First-principles data

The (010) facet of GeSi2 (Imm2) (11.7-Å-thick slab passivated with hydrogen) was studied in DFT-PBEsol, where its electron affinity equals 3.7 eV.